Simulation summary

compound & case & method & remark & C1̄3 isotropic hyperfine constant (A_iso) on the maximum-spin atom, charge state -1 [MHz] \\
\hline
near-interface Si vacancy at nitrided SiO₂ on the polar faces of 4H-SiC & 5.8 Å into the 4H-SiC from interface 1, the Si face, (0001), of 4H-SiC against nitrided SiO2, at a site bonded to 4 C & DFT-HSE06 & one site in one model; this method missed its lab check & 124.9 \\